At the r²SCAN+rVV10 level, the etch step (*O)3Si(SH) + H2O(g) → (*O)3Si(OH) + H2S(g) (H2O replacing SH) on α-cristobalite SiO2(101) with 4.9 single silanols per nm² (1.63 nm² cell) shows a Si-O distance at the transition state (a bond that the reaction forms) of 1.76 Å, a S-H distance at the transition state (a bond that the reaction forms) of 1.96 Å, a scissile O–H bond length in the transition structure of 1.03 Å and a scissile Si–S bond length in the transition structure of 2.63 Å.
At the RPBE + transition-state theory with r²SCAN vibrations level, cubic Al2Sc intermetallic [Fd-3m] (0.2 atomic percent excess aluminum) (remark: the same calculation in r2SCAN missed its lab check on diffusion in compounds; a lower path may exist) shows an Arrhenius activation energy of the mass-transport diffusion coefficient of complete formula units (not a tracer coefficient) at 300 °C of 2.33 eV, a common logarithm of the net-transport formula-unit diffusivity (not a tracer diffusivity) in cm²/s at 100 °C of -31.3, a common logarithm of the net-transport formula-unit diffusivity (not a tracer diffusivity) in cm²/s at 300 °C of -20.3 and a common logarithm of the net-transport formula-unit diffusivity (not a tracer diffusivity) in cm²/s at 400 °C of -17.3.
At the rev-vdW-DF2//r²SCAN+rVV10 level, the reaction [C4H9S]* + CoCp(CO)2 → C5H5* + [C4H9S]Co(CO)2 (CoCp(CO)2 = dicarbonyl(cyclopentadienyl)cobalt) at a full inhibitor layer of butanethiol (bound by BuSH → C4H9S* + ½ H2; 5.7 per nm²) on clean (0001) surface of ruthenium (1.57 nm² periodic slab model) (remark: not checked against measurements; other bonds change too) shows a reaction energy between isolated reactants and isolated products of 2.39 eV.
According to DFT-HSE06, a Pd_i center in zinc blende aluminum arsenide (remark: a lower state may be missing; less sure for a partly filled d or f shell; this method missed its lab check) has a (+1/0) level relative to the valence band maximum of 0.24 eV and a (+1/0) level's depth below the conduction band minimum of 1.85 eV.
At the DFT-PBEsol level, face-centered cubic rhodium metal (r2SCAN-relaxed structure) shows a G/A (ballistic) across (001) of 2.36 ×10¹⁵ S/m², a G/A (ballistic) across (110) of 2.30 ×10¹⁵ S/m² and a G/A (ballistic) across (111) of 2.20 ×10¹⁵ S/m².
According to r²SCAN+rVV10, Y adatom on free-standing graphene with a tetravacancy (one C and its three nearest neighbours removed) (remark: not checked against measurements; leaving the opening costs more) has a through-sheet diffusion barrier from the deepest site of 1.04 eV.
According to transition-state theory on optB88-vdW//r²SCAN+rVV10, the reaction MoF6 → MoF5* + F* on amorphous Al2O3 with 7.2 F per nm² (1.11 nm² cell, gas at 10 Pa) (remark: r2SCAN+rVV10 missed its lab check on sticking probabilities; a lower, reacted state exists; one patch of a glass that a learned potential made; the slab has a lower form) has a log k_b (base 10, backward reaction, s⁻¹) at 250 °C of 11.0.
According to HISS + transition-state theory with r²SCAN prefactors, interstitial H in amorphous In-Ga-O with an In/Ga atomic ratio of 1/1 (180-atom supercell, sample 2) (remark: a learned potential made the glass; the activation energy is too high, to judge by measurements) has a log10(D [cm²/s]) (q = +1, T = 100 °C) of -19.6, a log10(D [cm²/s]) (q = +1, T = 200 °C) of -15.8, a log10(D [cm²/s]) (q = +1, T = 300 °C) of -13.2 and a log10(D [cm²/s]) (q = +1, T = 400 °C) of -11.5.
At the rev-vdW-DF2 level, Co(Me-amd) adsorbed on Co/Si-terminated CoSi(100) (Me-amd: N,N'-dimethylacetamidinate) shows a d_min(Co–Si), adsorbate Co to surface Si of 2.16 Å, a shortest Co-Co bond length at the adsorbate/surface interface of 2.53 Å, a d_min(N–Co), adsorbate N to surface Co of 1.99 Å, a d_min(N–Si), adsorbate N to surface Si of 1.87 Å, a Co–N bond length in the adsorbate of 2.04 Å and a r_max(C–N), adsorbate-internal bonds of 1.49 Å.
At the LAK ΔSCF on r²SCAN geometries level, a Ga atom (neighbours O at 1.80, 1.83 and 1.88 Å; H at 1.63 Å; nearest metal Ga at 3.05 Å; 1.63 Å from the defect) at an O vacancy holding two H (charge 0; as two H on metals; the missing O was bonded to 2 Ga and 1 Zn; nearest metals Ga at 1.9 Å, Ga at 2.0 Å, Zn at 2.2 Å, Ga at 3.1 Å and Ga at 3.2 Å) in amorphous In-Ga-Zn-O (In:Ga:Zn = 1:3:2) (remark: not checked against measurements; a learned potential made the glass) shows a gallium 2p core-level binding energy minus its mean value in the film without defects of -0.06 eV.
At the optB88-vdW//r²SCAN+rVV10 level, SiH3Cl adsorbed on H-capped silicon (100)-(2×1) surface, one H on each atom of the dimers (1.18 nm² periodic slab model) (remark: not checked against measurements) shows a molecular adsorption energy (negative if bound) of -0.34 eV.
According to HSE06-D3(BJ)//r²SCAN+rVV10, the etch step (*N)SiF3 + NH3(g) → *NH + SiF3(NH2)(g) (NH3 breaking the last Si-N back bond; once the site has reacted with 2 HF) on β-Si3N4(0001) surface with 6.0 NH2 and 6.0 NH groups per nm² (in-plane supercell area: 1.50 nm2) (remark: not checked against measurements) has an adsorption energy before reaction (negative if bound) of -0.62 eV, a ΔE (separated reactants → separated products) of 0.20 eV and a ΔE (separated reactants → separated products, best site) of 0.06 eV.
At the r²SCAN+rVV10 on rescaled rev-vdW-DF2 geometries level, interstitial H in the Cu(110) subsurface (1.8 × 10¹⁴ H atoms/cm², most stable position down to a depth of 2.15 Å) (remark: the same calculation in rev-vdW-DF2 missed its lab check on pure metals) shows an incorporation energy of H with μ_H = ½ E(H2) (gas-phase molecule, negative if exothermic) of 0.37 eV and a relative energy vs. surface H of 0.58 eV.
According to DFT-r2SCAN, Sr on Ga's site in wurtzite GaN [P63mc] (net spin 1 μB at charge 0 and 0 μB at charge -1) (remark: from an extrapolated curve; such barriers missed their lab check, and real ones can be far lower) has a height of the crossing point above the initial-state minimum in the configuration coordinate diagram, hole capture at q = -1 of 0.01 eV.
At the DFT-PBEsol level, wurtzite GaN containing 8.33 at.% gadolinium relative to total cations (biaxially strained (+3%) (0001) film, single Ga44Gd4N48 SQS, coherent polarization reversal through the layered hexagonal phase) (remark: the same calculation in r2SCAN+rVV10 missed its lab check; real films switch at far lower fields) shows an intrinsic E_c from the steepest slope of the path (forward) of 29.4 MV/cm and an intrinsic E_c from the steepest slope of the path (backward) of 29.4 MV/cm.
At the LAK on r²SCAN geometries level, heavily doped SiGe (F-43m) with 1.56% substitution of Ge by Tl ([Tl] = 3.7×10²⁰ cm⁻³) (ordered alloy, neutral dopants in a periodic supercell, undoped r2SCAN lattice parameters, without SOC) (remark: not checked against measurements) shows a hole Fermi energy E_v − E_F of the undoped host at equal hole density in the rigid-band approximation of 0.187 eV and a DOS at the Fermi level in the rigid-band approximation (undoped host, same hole density) of 3.1e+21 per eV per cm³.
At the ωB97X-D3(BJ) level, gaseous B(CH2Ph)Cl2 (name: (benzyl)dichloroborane) shows a Hirshfeld atomic charge of B of 0.17 e, a Hirshfeld charge on the benzyl ligand of -0.03 e and a per-atom Cl Hirshfeld charge of -0.07 e.
At the DFT-HSE06 level, an O-vacancy defect near the SiO2–4H-SiC(11-20) interface (at a depth of 0.6 Å in amorphous SiO2 from interface 2, with 1 C and 1 Si nearest neighbors) (remark: one site in one model) shows a net magnetic moment (spin only) in charge state +2 of 0.00 Bohr magnetons and a shortest C-Si internuclear distance across the vacancy with the defect in charge state +2 of 3.79 Å.
At the r²SCAN+rVV10 level, a free-standing slab model of the (110) surface of polar orthorhombic Pmn2_1 HfO2 containing 5 cation layers (indexed with a = 3.4 Å, b = 5.1 Å, c = 3.8 Å, coverage of 4 H2O per 47 Å² on each surface) (remark: not checked against measurements; sensitive to the arrangement of H) shows an unsigned vacuum potential jump ΔV_vac between opposite faces of 0.01 eV and a ΔIP vs. bare film (bulk VBM reference, mean of both surfaces) of -1.34 eV.
At the DFT-PBEsol level, wurtzite-type AlN with calcium substituted on 8.33% and hafnium on 8.33% of the cation sites ((0001) film, -1% biaxial strain, one Al40Ca4Hf4N48 SQS) (remark: not checked against measurements) shows a longitudinal wave velocity along the c axis at constant electric displacement of 8.77 km s⁻¹.
At the DFT (LDA) level, monoclinic (P21/c) Hf0.5Zr0.5O2 with La on 3.12% and Sc on 3.12% of cation sites and compensating vacancies on 1.56% of O sites (fully relaxed, single Hf15Zr15LaScO63 SQS) (remark: not checked against measurements) shows an energy relative to the polar o-phase (Pca2_1) of -28.6 meV per formula unit.
According to r²SCAN+rVV10, a rutile TiO2 supercell (12 formula units) containing 1 oxygen vacancy and 2 Dy substituting for Ti (lowest-energy config. found, stress σ = 0, s.g. P1) (remark: not checked against measurements; the rutile cell is partly reconstructed; the rutile cell can't hold a distortion that may lower it) has an average bond length at the Dy sites of 2.237 Å, a minimum bond length around Dy of 2.180 Å, an effective coordination number of Dy of 6, a greatest distance of any Dy atom from its ideal site of 0.38 Å, an average bond length at the Ti sites of 1.917 Å and a minimum bond length around Ti of 1.742 Å.
At the scalar-relativistic r²SCAN level, a pair of neutral Ga and Ir atoms in vacuum (lowest electronic state found, classical scattering, repulsive part of the potential, Ir projectile on a stationary Ga target, lab-frame energy) (remark: not checked against measurements) shows a S_n(E = 376 eV) of 663 eV Å², a S_n(E = 1127 eV) of 1290 eV Å², a S_n(E = 3757 eV) of 2450 eV Å² and a S_n(E = 11271 eV) of 4160 eV Å².
According to ωB97M-V//ωB97X-D3(BJ), the capture of a free electron by vapor-phase AlCl2(NCO) with dissociation to AlCl2⁻ + NCO (remark: not checked against measurements) has a minimum energy thermochemically required for the reaction at 0 K of 2.78 eV.